{"compound": "InGaZnO4 with an amorphous structure", "system": "H atom (neighbours In at 1.86 Å (which has 5 O), In at 1.88 Å (5 O), In at 2.35 Å (5 O); nearest O at 2.42 and 2.45 Å) at an O vacancy holding one H (charge -1; as H on metal; the missing O was bonded to 3 In; nearest metals In at 1.9 Å, In at 2.0 Å, In at 2.2 Å, Zn at 3.0 Å and In at 3.1 Å)", "method": "LAK on r²SCAN geometries", "remark": "such values missed their lab check, which had only other elements; a learned potential made the glass; it may ionize in a larger cell; metals trap two of the electrons, and in HSE06 such forms are almost never as stable as charge +1", "²H quadrupole coupling C_Q (eQV_zz/h) [MHz]": 0.062, "η_Q": 0.38}
{"compound": "bare Ru(0001)", "system": "C atom (bonded to 3 H and Si; one of 3 alike) of intact adsorbed trimethyl(pyrrolidino)silane, coverage 0.99 per nm²", "method": "r²SCAN ΔSCF on r²SCAN+rVV10 geometries", "remark": "its lab check passed, but had no case like this; the hole is probably overscreened in this small cell; a charge-transfer final state, so the main line may lie higher", "E_B(C 1s) (E_F = 0, calibrated to one experimental line) [eV]": 285.13}
{"compound": "W at the Ru(0001)/O-terminated α-quartz SiO2(0001) coincidence interface", "system": "areal solute density 1/0.82 nm⁻², commensurate 13:4 surface cells, θ = 13.9°, ε(SiO2) = -0.9%, -0.9%", "method": "DFT-r2SCAN", "remark": "not checked against measurements; an idealized interface, with no sites tried inside the SiO2", "minimum segregation energy over all sites, relative to a substitutional site in bulk Ru (negative if bound) [eV]": -1.25}
{"compound": "an isolated pair of neutral He and Pt atoms", "system": "lowest electronic state found, relative to the separate atoms", "method": "scalar-relativistic Hartree-Fock", "remark": "not checked against measurements", "interaction energy at a separation of 0.1 Å [eV]": 9525.7, "interaction energy at a separation of 0.125 Å [eV]": 6492.4, "interaction energy at a separation of 0.15 Å [eV]": 4620.5, "interaction energy at a separation of 0.2 Å [eV]": 2553.8, "interaction energy at a separation of 0.25 Å [eV]": 1558.0, "interaction energy at a separation of 0.3 Å [eV]": 1023.6}